| crystal | space group | system | method | remark | result |
|---|---|---|---|---|---|
| a single Zr adatom at an A step (with a square microfacet) of Re(0001) | - | - | DFT (PBEsol) | - | step-foot site energy referenced to the terrace -1.151 eV |
| bare, unpassivated (-111) surface of the monoclinic polymorph of HfO2 | - | surface Hf atom (bonded to 6 O and H; 0.9 Å below the adsorbate-free surface's top heavy atom; one of 2 alike) beside intact adsorbed trisilylamine, coverage 0.76 per nm² | r2SCAN+rVV10 | at best metastable, as a reacted form is lower | smallest bond length d(Hf–O) 2.03 angstrom; longest Hf–O bond length 2.27 angstrom; hafnium–hydrogen bond length 2.12 angstrom |
| aqueous cleavage of the Ge-Ge bond of Ge(OH)-Ge at a corner of a ten-atom cage cut from germanium and capped with H, as on a (111) face (a cluster model of germanium) by water | - | 3 further explicit waters, in pure water, associative path | ωB97M-V/SMD//B3LYP-D4 | this method missed its lab check; no saddle was found, so a constrained structure stands in for it; in ωB97M-V/SMD it lies below a neighboring minimum, so is no barrier from that side | ΔG(TS2, Ge–Ge cleavage) vs. separated reactants at 25 °C 138.8 kJ mol⁻¹ |
| GaN (000-1) face covered with adsorbed hydrogen | - | neutral Y atom on Ga's site, H on three top atoms in four, 1.05 nm² cell | rev-vdW-DF2//r2SCAN+rVV10 | r2SCAN+rVV10 missed its lab check; includes a rearrangement of the surface | layer-6-to-layer-4 segregation energy, negative values favour segregation -0.20 eV |
| β-Ga2O3 | #12 | point defect P_O, on the O site with 3 Ga neighbours at a mean 1.91 Å, net spin 0 μB at charge +3 and 1 μB at charge +2, in a metastable form at charge +3 | HISS | it has rearranged away from the named sites; one charge is never the lowest (negative U); other motions may carry the capture; one vibration describes it poorly; the host also self-traps holes; from an extrapolated curve; such barriers missed their lab check, and real ones can be far lower | Marcus hole-capture barrier, q = +2 0.10 eV |
| B4 ZnO | - | S_O-V_Zn complex, charge -1, spin 1/2, about Cs symmetry, nucleus: S with 3 Zn at 2.30 to 2.31 Å, part of the defect and with the most spin | r2SCAN on HSE06 geometries | this charge is never the stable one; the isotropic part lacks core polarization | isotropic hyperfine parameter a for ³³S 90.8 MHz; uniaxial hyperfine constant (A∥ − a)/2 of sulfur-33 41.9 MHz |
| cubic RuAl | #221 | freestanding 1.12 nm (111) film, 13 atomic layers, both faces Al-terminated, with 6.5 F atoms/nm² adsorbed in an ordered layer on the top face | DFT (r2SCAN) | not checked against measurements | energy of adsorption per fluorine atom from 1/2 F2, negative when bound, neglecting zero-point vibrations -4.29 eV |
| diamond(111), with one H on each top C atom, after adsorbing 2.3 H per nm² | - | reaction H(g) → H(surface), 0.88 nm² cell | rev-vdW-DF2//r2SCAN+rVV10 | r2SCAN+rVV10 missed its lab check on metals; a rebuilt layer, which a real surface needn't reach | mean ΔE_rxn from zero up to this coverage -1.32 eV |
| the reactant complex of the gas-phase ligand exchange HfF4 + SiCl(CH3)3 → HfClF3 + SiF(CH3)3 | - | singlet | ωB97X-D3(BJ) | - | Si-F internuclear distance for the bond formed in going from reactants to products 3.38 angstrom; bond order (Mayer) of the Si–F bond formed on going from reactants to products 0.00 |
| single Pt atom adsorbed at a close-packed step of Ni(100) | - | - | transition-state theory on RPBE | the same calculation in r2SCAN+rVV10 missed its lab check on barriers; the search for paths was incomplete; a saddle lies slightly off the traced path; the prefactor is assumed, and may be tenfold off | exchange-mediated step-descent rate per path, 25 °C 0.0080 s⁻¹; exchange-mediated step-descent rate per path, 100 °C 6.4 s⁻¹; exchange-mediated step-descent rate per path, 250 °C 13000 s⁻¹; exchange-mediated step-descent rate per path, 400 °C 900000 s⁻¹ |
| HCOOH* → HCOO* + H* on Cp-precovered Ru(0001) (1.9 Cp/nm²) | - | 1.59 nm² cell | rev-vdW-DF2 | this method missed its lab check on clean surfaces' barriers; any barrier to entering the layer is left out | E_TS − E(gas-phase reactant) -0.62 eV |
| a-InGaZnO (In:Ga:Zn = 1:4:1) | - | Ga atom (with a share of the trapped electrons; neighbours O at 1.85, 1.87 and 1.92 Å; nearest metal In at 2.67 Å; 1.46 Å from the defect) at an O vacancy holding one H (charge -1; as H on metal; the missing O was bonded to 1 In, 1 Ga and 1 Zn; nearest metals Ga at 1.5 Å, In at 1.8 Å, Zn at 2.3 Å, In at 3.4 Å and Ga at 3.6 Å) | HSE06 on r2SCAN geometries | such values missed their lab check; a learned potential made the glass; metals trap two of the electrons, and in HSE06 such forms are almost never as stable as charge +1 | C_Q (e²qQ/h) of ⁷¹Ga 13.5 MHz; EFG asymmetry parameter η 0.47 |
| bare GaN(10-10) | - | surface N atom (bonded to H and 3 Ga; level with the adsorbate-free surface's top heavy atom) beside the adsorbed product of the step NH3 → NH2* + H* (NH3 dissociates at a bond to H), coverage 1.01 per nm² | PBEsol ΔSCF on r2SCAN+rVV10 geometries | its lab check passed, but had no case like this; the product may have lower forms | binding energy E_b of the nitrogen 1s level with respect to the vacuum level of the surface without adsorbates (calibrated to one measured line) 403.07 eV; N 1s core-level shift with respect to the substrate line 0.99 eV |
| aqueous-phase hydrolysis of the Al-N linkage by water in the Al(NH2)2(NH3)-NHAl(NH2)2(NH3) cluster representing AlN | - | 3 further explicit waters, in pure water, hydrolysis | ωB97M-V/C-PCM//B3LYP-D4 | this method missed its lab check; the change with temperature is unreliable; the metal has fewer neighbors than in many solids, so may react far more easily than its film; the metal may hold too few waters; ωB97M-V's barriers on metals are below measured ones; forms with a further bridge, which can be much lower, were left out | log₁₀(k_TST/s⁻¹) per bond (pure H₂O, 80 °C) 8.2; log₁₀(k_TST/s⁻¹) per bond (pure H₂O, 160 °C) 9.1 |
| zinc blende GaN with Sr on 4.17% of the cation sites and Sn on 4.17% of the cation sites | - | stress-free, one quasi-random Ga44Sr2Sn2N48 cell | DFT-LDA | the same calculation in HSE06 missed its lab check | calculated band gap (counting any defect levels) 0.90 eV |
| LiF(100) facet | - | ligand transfer F* + Htfac → tfac* + HF (tfac = trifluoroacetylacetonate), which hands tfac to a top Li atom (originally bonded to 5 F), 1.18 nm² cell | r2SCAN+rVV10 | not checked against measurements; the ligand ends on another atom | reaction energy from the separated reactants to the separated products 0.89 eV |
| SiCO glass without hydrogen (carbon content 9 at.%, represented by Si42C10O64) | - | reaction Si-C + H2S → Si-SH + H-C of one molecule with one Si-C bond, at one 2.05 Å bond picked for a low transition state, with the attacked Si bonded to 2 O and 2 C, and the leaving C to 4 Si at angles of 100°, 101° and 113° to the bond | r2SCAN+rVV10 | the glass is a bond-switching model | ZPE correction to the energy of the reactant complex (relative to the isolated molecule and pristine glass) 0.04 eV; transition-state ΔZPE with respect to the free molecule and the bare glass 0.06 eV; ZPE(products) − ZPE(free reactant molecule) − ZPE(empty glass) 0.17 eV |
| exchange reaction ZnCl2(g) + SiH2I2(g) → ZnClI(g) + SiH2ClI(g) | - | - | transition-state theory with Eckart tunneling on ωB97M-V//ωB97X-D3(BJ) | not checked against measurements | log10(k_∞/k_coll) at 100 °C -10.0; log10(k_∞/k_coll) at 200 °C -8.9; log10(k_∞/k_coll) at 300 °C -8.1; log10(k_∞/k_coll) at 400 °C -7.5 |
| reaction of adsorbed WBr5 with adsorbed AlH2 to form adsorbed WBr4 and AlH2Br on W(110) | - | - | optB88-vdW//rev-vdW-DF2 | this method puts whole depositions too far uphill | reaction energy with each species adsorbed separately -0.96 eV |
| trigonal V2N | #162 | point defect Sb_N, the lowest of the inequivalent sites, rich limits set by the pure elements or spontaneous vacancies, ignoring other compounds | optB86b-vdW on r2SCAN geometries | not checked against measurements | heat of solution of bulk antimony at the V-rich limit 5.61 eV; heat of solution of bulk antimony at the N-rich limit 8.90 eV |
| bare rutile SnO2(110) | - | ordered monolayer of the alcohol C12H26O (R-OH → RO* + H*, R = dodecyl, H* on a surface anion), 4.66 molecules per nm², 2 per cell | rev-vdW-DF2 | not checked against measurements; sensitive to the slab's thickness; protons moved, so the layer isn't quite the equation's product | ΔE_rxn per molecule (vs uncoated surface + gas, negative if favourable) -2.26 eV; reaction energy per unit area relative to the uncoated surface and gas-phase molecules (negative = favorable) -10.5 eV/nm² |
| 4H-SiC | - | point defect Cl_i, 4H polytype, charge +1 | DFT (PBEsol) | - | distance between Cl and its nearest C neighbour 1.68 angstrom; Cl–C stretching force constant for the nearest C atom 21.9 eV/Å²; distance between Cl and its nearest Si neighbour 2.03 angstrom; Cl–Si stretching force constant for the nearest Si atom 15.5 eV/Å²; Cl–C distance to the 2nd nearest C atom 2.22 angstrom; k_stretch(Cl–C) for the 2nd closest C atom to Cl 6.8 eV/Å² |
| hydrogen-passivated Si(100)-2×1 surface with one H bonded to each dimer Si atom | - | reaction Si-H* + SiH3Me → Si-SiH2Me* + H2 (ligand exchange on a hydrogen-ended surface), 1.18 nm² cell | r2SCAN+rVV10 | its k-points omit Γ, so the gap may be too wide | highest occupied orbital energy E_HOMO of the unreacted slab (vacuum level at zero) -5.25 eV; energy of the slab's lowest unoccupied state relative to the vacuum level before reaction -3.56 eV; highest occupied orbital energy E_HOMO of the reacted slab (vacuum level at zero, any gaseous product desorbed) -5.09 eV |
| the aqueous equilibrium [Sn(C2H4O2)(OH)(H2O)2]⁺ ⇌ [Sn(C2H3O2)(OH)(H2O)] + H2O + H⁺ | - | ligand, in any protonation state: acetate | ωB97M-V/SMD//B3LYP-D4 with no outer waters and a literature proton hydration energy | this method missed its lab check; the method's mean absolute error on like measurements is 4.1 log units | pK_a at 25 °C -1.4; Δ_rG° at 25 °C -7.9 kJ mol⁻¹ |
| V_O–N complex near the a-La2O3/a-HfO2 interface | - | 0.5 Å into the amorphous HfO2 from interface 1 | DFT (r2SCAN) | one site in one model; a lower structure may be missing; includes a wider rearrangement of the stack; not checked against measurements | binding energy with respect to atomic N (positive = exothermic binding), q = +2 → +2 2.13 eV; binding energy of N relative to a free N atom (positive if bound), Fermi level at the VBM of amorphous La2O3 5.26 eV |
| dissociation of adsorbed SiH2Cl2 into adsorbed SiH2Cl and Cl on the F-covered, Si-terminated NbSi2(10-12) surface (16.3 F nm⁻²) | - | 1.53 nm² cell | RPBE//rev-vdW-DF2 | the layer has a lower arrangement that the search missed; the barrier may be far too high, as the path may not begin at the reactant's lowest pose; the surface itself rearranges; counts from the reactant's rearranged layer; the top may be too high, as its layer is in a higher form than the reactant's; may include a further rebuilding of the surface; it binds differently on the clean surface | change in apparent activation energy relative to the clean surface, both measured from the gas phase 6.16 eV |
| lutetium-doped wurtzite GaN (33.3% of cation sites) | - | (0001) film at -1% biaxial strain, one quasi-random Ga32Lu16N48 cell, uniform polarization reversal through the layered hexagonal structure | DFT (r2SCAN) | the same calculation in r2SCAN+rVV10 missed its lab check; real films switch at far lower fields | intrinsic E_c from the steepest slope of the path (forward) 31.7 MV/cm; intrinsic E_c from the steepest slope of the path (backward) 32.0 MV/cm |
| Ta(110) bearing 7.3 terrace F per nm² | - | etch step *TaF2 + *F → TaF3(g) (the Ta is an adatom, and takes F from the terrace), 1.23 nm² cell | RPBE//r2SCAN+rVV10 | not checked against measurements | energy barrier 0.87 eV; reverse barrier height referenced to an intermediate 0.51 eV |
| the reaction MoH2(EtCp)2* → MoH2(cyclo[C(CH2CH2)CHCHCHCH])(EtCp)* + H* on Mo(110) precovered with 9.1 NH per nm² | - | 1.75 nm² cell | rev-vdW-DF2 | the layer has a lower arrangement that the search missed; the program warned about an electronic state; the layer rearranges into a higher form than its reference, and a lower one may exist | breaking C-H bond distance at the TS 1.58 angstrom; imaginary frequency of the transition state (magnitude, rigid slab) 945 cm⁻¹; q_Bader(ads) at the TS -1.75 e; change in forward activation energy on including zero-point energy -0.15 eV |
| intermediate of the gas-phase ligand exchange Cu(hfac)(cod) + BH3 → CuH(cod) + BH2OC(CF3)(CHC(CF3)(O)) | - | singlet, with both the old and the new bonds; cod: 1,5-cyclooctadiene, hfac: hexafluoroacetylacetonate | PBE0-D3(BJ)//ωB97X-D3(BJ) | not checked against measurements | H(298 K) − ΣH(free reactants, 298 K) -93.5 kJ mol⁻¹ |
| O-vacancy center plus extra Cl in the near-interface region of the Al2O3/Si(001) structure | - | 0.2 Å into the amorphous Al2O3 from interface 1, the upper (001) face of Si against Al2O3 | DFT (r2SCAN) | one site in one model; shallow levels aren't counted | thermodynamically stable charge state across the entire band gap of Si 1 e |
| monoclinic ZrO2 | - | Al_Zr-F_O complex, charge +1, spin 1/2, on the O site with 3 Zr at a mean 2.09 Å, about C1 symmetry, nucleus: O with 3 Zr at 2.13 to 2.24 Å and 1 O at 2.38 Å, with the most spin | r2SCAN on HSE06 geometries | a lower, rearranged state exists | electric quadrupole interaction constant eQV_zz/h of O-17 -10.1 MHz; local spin population from Voronoi analysis 0.638 electrons |